| Compound | Space group | Case | Method | Remark | Result |
|---|---|---|---|---|---|
| ZnMnF4 | C2/c | - | r2SCAN+SOC | - | magnetocrystalline anisotropy constant 0.10 MJ/m³; magnetocrystalline anisotropy (MCA) 0.045 meV per magnetic atom |
| PbMgCdBr6 | P-31c | - | r2SCAN+rVV10 | - | enthalpy of formation -1.23 eV per atom |
| NaTlPuCl6 | P-31c | - | r2SCAN+rVV10 | - | magnetisation μ0M 0.17 T |
| PdBr3 | C2/c | - | r2SCAN+rVV10 shifted to the HSE06 gap | - | calculated absorption edge offset above Eg 0.31 eV; optical absorption edge at 10 μm⁻¹ (direct transitions only) 1.45 eV; direct absorption coefficient at 589 nm 69 per μm; limiting efficiency of a 0.5-micrometre-thick solar cell based on the direct absorption spectrum 24.0 % |
| CrSe2 | P-3m1 | - | r2SCAN+rVV10 | - | unscreened intraband plasma energy 3.99 eV; minimum unscreened plasma energy over polarizations 3.27 eV; lowest plasmon frequency 20.86 eV; αs (opaque sample) 56 %; daylight transmittance of a 10 nm film 46 %; width of the hyperbolic frequency range 0.00 eV |
| SmRh2Ge2 | I4/mmm | - | DFT (r2SCAN) | - | volume-specific absorption cross-section σ_abs/V of a small sphere in H₂O (400–700 nm) 19 μm²/μm³; volume-specific absorption cross-section σ_abs/V of a small sphere in H₂O (700–1350 nm) 5.7 μm²/μm³ |
| KIrCl2F4 | P42/mcm | 193Ir Mössbauer spectrum | DFT (r2SCAN) | - | δ(Ir) relative to metallic Ir -0.25 mm/s |
| Ba3Al4O9 | P-1 | - | DFT (r2SCAN) | - | shear modulus 32.5 GPa; modulus of elasticity in tension 86.4 GPa; Poisson coefficient 0.33; calculated density 4.34 g/cm3; B 83.1 GPa; elastic anisotropy (universal index) 0.59 |
| Hf2Ir5Pt | Pbam | - | DFT (r2SCAN) | - | plasma frequency 4.63 eV; root-mean-square Fermi velocity 5.06 ×10⁵ m/s; ρ0 × λ 12.5 ×10⁻¹⁶ Ω m²; smallest principal plasma frequency 4.11 eV; maximum plasma frequency 5.08 eV; product of bulk resistivity and mean free path (ρ0λ) along the optimal axis 10.3 ×10⁻¹⁶ Ω m² |
| Y3PtIn3Si2 | P-62m | - | DFT (r2SCAN) | metallic, and in good metals electrons carry most of the heat | Pugh's ratio B/G 1.94; speed of sound (longitudinal) 4.54 km s⁻¹; sound velocity vT (shear mode) 2.51 km s⁻¹; average sound speed v_avg 2.80 km s⁻¹; Debye temp. 299 K; minimum lattice contribution to the thermal conductivity 0.68 W/m-K |
| CaMg2CuAu4 | R-3m | - | DFT (r2SCAN) | - | real dielectric function ε1(633 nm) -18; optical dielectric constant (imaginary part, 633 nm) 14 |
| YbZr4S8 | R-3m | - | DFT (r2SCAN) | - | mean net atomic charge of Yb from Bader analysis 1.63 e; mean net atomic charge of Zr from Bader analysis 2.06 e; mean net atomic charge of S from Bader analysis -1.23 e |